CrCp2 adsorbed on bare Cu(111), coverage 1.14 per nm², intact by r²SCAN+rVV10 => shortest nonbonded distance from H of the adsorbed species to Cu of the substrate surface 2.71 Å, largest Δd(Cr-C) on adsorption 0.052 Å